SrCa2SSe2 (Immm) | rev-vdW-DF2 (remark: doubtful: it includes the strain energy of another functional's geometry) | excess enthalpy over a mechanical mixture of Immm Sr<sub>3</sub>SSe<sub>2</sub> and Immm Ca<sub>3</sub>SSe<sub>2</sub>: 13.31 meV per atom
CaSr<sub>2</sub>SSe<sub>2</sub> (C2/c) | rev-vdW-DF2 (remark: doubtful: it includes the strain energy of another functional's geometry) | excess enthalpy over a mechanical mixture of Immm Sr<sub>3</sub>SSe<sub>2</sub> and Immm Ca<sub>3</sub>SSe<sub>2</sub>: 13.15 meV per atom